Computed values

According to PBEsol + Landauer transport, Zn solute at the fcc Ir Σ5 (001) twist boundary (taking the place of iridium atoms, 2.71 solute atoms per square nanometre) (remark: the same calculation in r2SCAN missed its lab check on pure metals' clean boundaries; may not be converged) has a Δγ<sub>GB</sub> (specific resistance change from the clean GB) of 0.182 fΩ m², a RA of 0.783 fΩ m², an average reflection probability R of 61.5 % and an area-normalized Landauer conductance of 0.7852 ×10¹⁵ S/m². At the RPBE level, the Pd-doped (11-22)[1-100] symmetric tilt GB in hcp Ru (1 solute atom per 0.95 nm²) (remark: the same calculation in r2SCAN missed its lab check) shows a lowest segregation energy, referenced to a substitutional site in bulk Ru (negative values favour segregation) of -0.24 eV. At the HSE level, diffusion of the O self-interstitial along the (110) twin boundary in monoclinic HfO2 (charge state of the defect: -2) (remark: the same calculation in r2SCAN missed its lab check; no finite-size charge correction) shows an E<sub>m</sub> along [001] of 0.50 eV, a migration energy in the plane, orthogonal to [001] of 0.92 eV and a lowest-direction migration energy relative to bulk of 0.26 eV. At the r2SCAN on PBEsol geometries level, substitutional V on the W site at the 1/2⟨111⟩ screw dislocation in W [Im-3m] (1/2⟨111⟩ dislocation, line along ⟨111⟩, one defect every 8.2 Å along the dislocation) (remark: this method missed its lab check) shows a binding energy to the dislocation (positive = attractive) of 0.05 eV. According to HSE06 on r2SCAN geometries, an O atom (bonded to 1 In and 2 Ga at 1.85 to 2.12 Å) in amorphous ternary oxide containing indium and gallium in a mole ratio of 1 to 1 (melt-quench model no. 5, without defects) (remark: such values missed their lab check; a learned potential made the glass) has an oxygen-17 quadrupolar coupling C_Q of 6.00 MHz. At the PBEsol on HSE06 geometries level, Tc at the Si position (TcSi) in beta-Si<sub>3</sub>N<sub>4</sub> (charge q = +1, electron spin 1, symmetry ≈ Cs) shows a N↑ − N↓ summed over all N atoms of 0.64 electrons, a N↑ − N↓ summed over all Si atoms of 0.12 electrons and a N↑ − N↓ summed over all Tc atoms of 1.24 electrons. At the ωB97M-V//ωB97X-D3(BJ) level, the gas-phase ligand exchange Ru(CH3)Cp(CO)2 + Al(CH3)3 → Ru(CH3)2(CO)2 + Al(CH3)2Cp (remark: not checked against measurements) shows a H(products) − H(reactants) at 298 K of 210.4 kJ/mol, a Gibbs free energy change for the reaction at 100 °C and 1 bar of 198.8 kJ/mol, a Gibbs free energy change for the reaction at 200 °C and 1 bar of 195.3 kJ/mol, a Gibbs free energy change for the reaction at 300 °C and 1 bar of 191.8 kJ/mol and a Gibbs free energy change for the reaction at 400 °C and 1 bar of 188.2 kJ/mol. At the transition-state theory on r2SCAN+rVV10 level, the W monomer on Ta(110) with a quarter of the first-layer atoms replaced by Ir (remark: not checked against measurements; the added element's arrangement is assumed; the prefactor is assumed, and may be tenfold off) shows a Γ<sub>ex</sub> per path for adatom exchange with a surface atom at 25 °C of 5.4e-10 s⁻¹, a Γ<sub>ex</sub> per path for adatom exchange with a surface atom at 100 °C of 1.4e-05 s⁻¹, a Γ<sub>ex</sub> per path for adatom exchange with a surface atom at 250 °C of 1.4 s⁻¹ and a Γ<sub>ex</sub> per path for adatom exchange with a surface atom at 400 °C of 860 s⁻¹. At the transition-state theory with Eckart tunneling on CCSD(T)//ωB97X-D3(BJ) level, the gas-phase ligand exchange SiH2(CH3)(N(CH3)2) + AlH3 → SiH3N(CH3)2 + AlH2(CH3) (remark: not checked against measurements) shows a decadic logarithm of the reaction rate constant in cm³ per molecule per second at 100 °C in the high-pressure limit of -22.9, a decadic logarithm of the reaction rate constant in cm³ per molecule per second at 200 °C in the high-pressure limit of -21.1, a decadic logarithm of the reaction rate constant in cm³ per molecule per second at 300 °C in the high-pressure limit of -19.8 and a decadic logarithm of the reaction rate constant in cm³ per molecule per second at 400 °C in the high-pressure limit of -19.0. At the GGA-PBEsol level, P substituting for Si at the coincidence interface of tetragonal WSi<sub>2</sub>(110) with Si-terminated 3C-SiC(111) (areal solute density 1/0.71 nm⁻², commensurate 4:9 surface cells, θ = 0.2°, ε(SiC) = -1.7%, -2.5%) (remark: the same calculation in r2SCAN missed its lab check; an idealized interface, with no sites tried inside the SiC; includes a transfer of charge that parted faces wouldn't have) shows a change in ideal work of separation per segregant atom, Rice-Wang thermodynamic model, segregant on the SiC fracture surface (negative if embrittling) of -0.27 eV. At the B3LYP-D4/C-PCM level, the second intermediate in the aqueous cleavage of the Ge-Si bond of GeH(OH)2-SiH3 (a cluster model of SiGe) by NH2O⁻ (3 further explicit waters, etchant at 1 mol/L, associative path; at this point: with the bond broken and a new group on the center) shows a Ge–Si distance to the leaving group of 4.518 Å. According to RPBE//rev-vdW-DF2, the loss of one O atom from adsorbed MoO<sub>2</sub>I<sub>2</sub> to the Mo(321) surface, leaving MoOI<sub>2</sub>* and O*, at a boron precoverage of 16.2 atoms per nm² (supercell area of 1.11 nm²) (remark: the saddle has no imaginary mode on a rigid slab; the surface itself rearranges; the search may have missed a lower arrangement of the layer) has a transition-state energy relative to the gas-phase reactant of -0.79 eV and a TS energy shift, covered minus clean surface, gas-referenced of 3.93 eV. According to HSE, Mn at a substitutional site in cubic diamond (carbon) (charge +1, spin 1, about C3v symmetry, nucleus: C with 4 C at 1.54 to 1.55 Å, 2.97 Å from the atom with the most spin, mean of 12 alike) has a ¹³C hyperfine tensor eigenvalue with the smallest absolute value of 0.69 MHz, a principal ¹³C hyperfine coupling constant of intermediate magnitude of -1.80 MHz, a ¹³C hyperfine principal value A<sub>zz</sub> (largest in magnitude) of -2.15 MHz and a core contribution to A<sub>iso</sub>(¹³C) of 0.19 MHz. According to r²SCAN, an O atom (bonded to 1 In and 3 Zn; 2.80 Å from the defect) at interstitial H (charge -1; as H on metal; nearest metals Zn at 1.6 Å, In at 1.9 Å, Zn at 2.4 Å, Zn at 2.5 Å and Ga at 2.9 Å) in amorphous In-Ga-Zn oxide (In:Ga:Zn = 2:1:3) (remark: not checked against measurements; a learned potential made the glass; usually not the lowest form at this charge; without the cell's charged background, about 0.2 eV higher per unit of positive charge; with the core hole its sign may differ) has an initial-state oxygen 1s core-electron binding energy minus its mean value in the film without defects of -0.72 eV and an initial-state O 1s core-level shift (CLS) from the same atom's binding energy in the pristine structure of -0.06 eV. At the r2SCAN+rVV10 level, the band of the O-H stretch of weakly hydrogen-bonded OH bonded to Si (the higher in wavenumber of 2 such; 2 modes per cell) at the reacting site before the step O-SiMe3* + Si2Cl6 → O-Si(SiCl3)Cl2* + SiMe3Cl (earlier: SiMe3(NMe2) binds at O-H and loses NMe2 as HNMe2; SiCl3 = trichlorosilyl) on α-cristobalite SiO<sub>2</sub>(101) with a single-silanol density of 4.9 nm⁻² (1.6 nm² surface cell) (remark: such values missed their lab check in r2SCAN+rVV10) shows an intensity-weighted band centre (harmonic) of 3751 cm-1 and a ν̃_harm with H replaced by ²H of 2732 cm-1. According to HSE06 on r2SCAN geometries, an O atom (bonded to 1 In and 3 Zn; to 2 In and 2 Zn without the defect; 3.70 Å from the defect) at an O vacancy holding one H (charge -1; as H on metal; the missing O was bonded to 1 In and 3 Zn; nearest metals Zn at 1.9 Å, Zn at 2.1 Å, Zn at 2.1 Å, In at 2.2 Å and Zn at 3.1 Å) in amorphous ternary oxide containing indium and zinc in a mole ratio of 1 to 3 (remark: such values missed their lab check; a learned potential made the glass; it may ionize in a larger cell; metals trap two of the electrons, and in HSE06 such forms are almost never as stable as charge +1) has an oxygen-17 quadrupolar coupling C_Q of 3.94 MHz.